First-principles data

Formula & Space group & System & Method & Remark & Diffusion activation energy at constant vacancy concentration [eV] \\
\hline
NiAl & Pm-3m, no. 221 & Na diffusing by the vacancy mechanism, substitutional on the Ni site, paired with V_Ni & optB86b-vdW on r2SCAN geometries & the same calculation in r2SCAN missed its lab check; an upper bound & 2.46 \\
MoN & Pnma, no. 62 & Ru diffusing by the vacancy mechanism, replacing molybdenum, paired with a molybdenum vacancy, with b < c < a & RPBE on r2SCAN geometries & the same calculation in r2SCAN missed its lab check; the perfect host can distort, which makes this less sure; a lower path may be missing & 2.43 \\
WC & P-6m2, no. 187 & Cu diffusing by the vacancy mechanism, substitutional on the W site, paired with V_W & RPBE on r2SCAN geometries & the same calculation in r2SCAN missed its lab check & 2.58 \\
CoSi2 & Fm-3m, no. 225 & Ag diffusing by the vacancy mechanism, substitutional on the Co site, paired with V_Co & PBEsol on r2SCAN geometries & the same calculation in r2SCAN missed its lab check; an upper bound & 2.23 \\
ZrB2 & P6/mmm, no. 191 & Ru diffusing by the vacancy mechanism, substitutional on the Zr site, paired with V_Zr & PBEsol on r2SCAN geometries & the same calculation in r2SCAN missed its lab check; may not be converged with the cell's size; an upper bound & 4.62 \\
NbN & P-6m2, no. 187 & Al diffusing by the vacancy mechanism, substitutional on the Nb site, paired with V_Nb & PBEsol on r2SCAN geometries & the same calculation in r2SCAN missed its lab check & 2.38 \\
Nb2N & P-31m & Ag migration by the vacancy mechanism, on Nb's site, paired with a vacancy of Nb & RPBE on r2SCAN geometries & the same calculation in r2SCAN missed its lab check & 2.87 \\
MoP & P-6m2 & Co migration by the vacancy mechanism, on P's site, paired with a vacancy of P & PBEsol on r2SCAN geometries & the same calculation in r2SCAN missed its lab check; an upper bound & 1.82 \\